First-principles data

SrMg5Zn2 [Immm, no. 71], neutral V_Zn center, 24-atom supercell
functional: hybrid DFT (HSE06)
density of states within about 0.4 eV of the Fermi energy: 0.420 states/eV per atom

Sc3Ru2Cu [P4/mmm, no. 123], Ni_Ru center, 25% Ni doping
functional: hybrid DFT (HSE06)
density of states within about 0.4 eV of the Fermi energy: 0.472 states/eV per atom

HfZrN2 [P-6m2], C substituting for N, 25% C
functional: v2-sregTM
density of states within about 0.4 eV of the Fermi energy: 0.257 states/eV per atom

ScPd2Ni [P4/mmm, no. 123], Cu_Ni center, 25% Cu doping
functional: HSE12s
density of states within about 0.4 eV of the Fermi energy: 0.120 states/eV per atom
spin polarization near EF: -12.43 %
total magnetic moment per cell: 1.996 μ_B
largest local magnetic moment (spin contribution): 1.025 μ_B

Ir3RhAl6 [P3m1, no. 156], neutral V_Al center (site 1 of 6), 30-atom supercell
functional: optB88-vdW
density of states within about 0.4 eV of the Fermi energy: 0.440 states/eV per atom

FeCo4Ni8 [C2/m]
functional: hybrid DFT (HSE06)
density of states within about 0.4 eV of the Fermi energy: 0.339 states/eV per atom
spin polarization near EF: -39.57 %
largest local magnetic moment (spin contribution): 3.309 μ_B

Ti4Ag3AuZn8 [I4/mmm, no. 139]
functional: DFT (r2SCAN)
density of states within about 0.4 eV of the Fermi energy: 0.866 states/eV per atom

ZrTiTaGe2 [Cmmm, no. 65]
functional: BEEF-vdW
density of states within about 0.4 eV of the Fermi energy: 0.530 states/eV per atom
formation energy referenced to the P4/mbm phases of Ti2TaGe2 and Zr2TaGe2: 21.48 meV per atom

Ca3Mg2Al [Cmmm, no. 65]
functional: DFT (r2SCAN)
density of states within about 0.4 eV of the Fermi energy: 0.673 states/eV per atom

Mn5B2Ge [Fmmm, no. 69], O_B center, 1 in every 8 substituted
functional: hybrid DFT (HSE06)
remark: doubtful: the cell isn't fully relaxed
density of states within about 0.4 eV of the Fermi energy: 0.370 states/eV per atom
spin polarization near EF: -33.16 %
total magnetic moment per cell: 80.56 μ_B
largest local magnetic moment (spin contribution): 4.169 μ_B

Ti6CuGa2 [P-62m], Hf substituting for Ti (12-fold site), 1 in 18
functional: hybrid DFT (HSE06)
density of states within about 0.4 eV of the Fermi energy: 0.719 states/eV per atom

vanadyl molybdate [P4/n, no. 85], Sb_Mo center, 1 in every 4 substituted
functional: DFT-PBEsol
density of states within about 0.4 eV of the Fermi energy: 0.195 states/eV per atom
spin polarization near EF: 47.83 %
total magnetic moment per cell: 2.995 μ_B
largest local magnetic moment (spin contribution): 0.452 μ_B